Calculated properties

Q: What does DD-r2SCAN give for the Mg–S complex (Mg_Si–S_C) in 4H-SiC (in its lowest form at each charge) (remark: not checked against measurements)?
A: The relaxation volume ΔV_rel of the 0 charge state is 15.5 Å^3, the rate of change of formation energy with (001) in-plane biaxial tensile strain at charge 0 is -502 meV/% and the dE_f/dε (uniaxial stress ∥ [100], tensile ε > 0, q = 0) is -200 meV/%.

Q: What does DD-r2SCAN give for the F–Y complex (F_O–Y_Zr) in HfZrO4 (Pc) (an ordered alloy, in its lowest form at each charge) (remark: not checked against measurements)?
A: The relaxation volume in charge state -2 with the Fermi level at the valence band maximum is 10.4 Å^3, the charge-state -2 relaxation volume, Fermi level pinned to the conduction band edge is 6.0 Å^3, the strain derivative of the defect formation energy, dE_f/dε, for biaxial tension in the (001) plane, q = -2, EF at the VBM is -90 meV/% and the linear coefficient of E_f(ε) for uniaxial stress in the [100] direction, ε > 0 in tension, charge state -2, εF at the VBM is 14 meV/%.

Task: estimate the r2SCAN meta-GGA result for the P–P complex (P_Si–P_Si) in hafnon (HfSiO4) (in its lowest form at each charge) (remark: the pair may not be bound; not checked against measurements).
Answer: relaxation volume in charge state -2 with the Fermi level at the valence band maximum 8.5 Å^3, charge-state -2 relaxation volume, Fermi level pinned to the conduction band edge 0.6 Å^3, strain derivative of the defect formation energy, dE_f/dε, for biaxial tension in the (001) plane, q = -2, EF at the VBM -141 meV/%, rate of change of the formation energy with uniaxial-stress tensile strain along [100], q = -2, Fermi energy at the valence band edge, lowest value over orientations -75 meV/% and max. dE_f/dε over orientations (uniaxial stress ∥ [100], tensile ε > 0, q = -2, EF = E_VBM) -59 meV/%

Q: What does r2SCAN meta-GGA give for the C–Y complex (C_O–Y_Al) in α-Al2O3 (R-3c) (in its lowest form at each charge) (remark: not checked against measurements)?
A: The relaxation volume in charge state -1 with the Fermi level at the valence band maximum is 20.2 Å^3 and the charge-state -1 relaxation volume, Fermi level pinned to the conduction band edge is 12.2 Å^3.

Task: estimate the DD-r2SCAN result for the S–Ti complex (S_O–Ti_Hf) in monoclinic HfO2 (in its lowest form at each charge) (remark: not checked against measurements).
Answer: relaxation volume in charge state -2 with the Fermi level at the valence band maximum 6.2 Å^3 and charge-state -2 relaxation volume, Fermi level pinned to the conduction band edge 3.7 Å^3

Q: What does DD-r2SCAN give for the C–Zr complex (C_N–Zr_Al) in wurtzite AlN (P63mc) (in its lowest form at each charge) (remark: not checked against measurements)?
A: The relaxation volume ΔV_rel of the 0 charge state is 11.7 Å^3, the rate of change of formation energy with (001) in-plane biaxial tensile strain at charge 0 is -346 meV/% and the dE_f/dε (uniaxial stress ∥ [100], tensile ε > 0, q = 0) is -123 meV/%.

Task: estimate the r2SCAN meta-GGA result for Ir replacing Ga (Ir_Ga) in beta-Ga2O3 (in its lowest form at each charge) (remark: not checked against measurements).
Answer: relaxation volume in charge state +2 with the Fermi level at the valence band maximum 3.2 Å^3 and charge-state +2 relaxation volume, Fermi level pinned to the conduction band edge 17.6 Å^3